{"compound": "MgCdSe2", "space_group": "P-4m2", "system": "gap: HSE06, wavelength: 589, thickness: 500", "method": "r²SCAN with independent particles and HSE06's gap, at 589 nm", "refractive index at 589 nm (for photon energies below the direct gap)": 2.42, "double refraction at 589 nm (if that is longer than the direct-gap wavelength)": 0.008}